Computed values

With DFT-PBEsol, we obtain for the (100) surface plane of intermetallic WPtCu in #129 (6.9 Å film) a vacuum work function of 4.8 eV.
With DFT-r2SCAN, we obtain for the (11-20) surface plane of intermetallic MnNiSn in #194 (4.3 Å film) a vacuum work function of 4.4 eV.